{"compound": "AlIn2N2As", "space_group": "Imm2", "method": "MACE-MPA-0 (machine-learned potential)", "incompressibility [GPa]": 100}
{"compound": "NbBiSr2O6", "space_group": "Amm2", "method": "DFT-PBE", "incompressibility [GPa]": 39}
{"compound": "ordered In0.5Ga0.5S", "space_group": "P-6m2", "method": "optB88-vdW", "incompressibility [GPa]": 35}
{"compound": "fluorite-type CoSi2", "method": "DFT (LDA)", "incompressibility [GPa]": 204, "experiment": "CoSi2 (Fm-3m): bulk modulus 158 GPa (298 K, 660 A film on Si(100), from fitted C11 and C12, Brillouin scattering)"}
{"compound": "TiW2ZrSi4", "space_group": "Pmm2", "method": "PET-OMat-S (machine-learned potential)", "incompressibility [GPa]": 156}
{"compound": "ordered Mg0.75Hg0.25O", "space_group": "Cm", "method": "MACE-MPA-0 (machine-learned potential)", "incompressibility [GPa]": 94}
{"compound": "HfMgP2", "space_group": "R-3m", "method": "PET-OMAD-S (machine-learned potential)", "incompressibility [GPa]": 91}
{"compound": "Al2YInN4", "space_group": "P3m1", "method": "DFT-PBE", "incompressibility [GPa]": 140}
{"compound": "NaCl-type SnAs", "method": "r²SCAN+D3(BJ)", "incompressibility [GPa]": 79}
{"compound": "HgSnGeO", "space_group": "R3m", "method": "SevenNet-l3i5 (machine-learned potential)", "incompressibility [GPa]": 43}
{"compound": "TlKTe", "space_group": "Pnma", "method": "PET-MAD-S 1.6 (machine-learned potential)", "incompressibility [GPa]": 9}
{"compound": "Ga3AsSb2", "space_group": "P3m1", "method": "DFT-PBEsol", "incompressibility [GPa]": 56}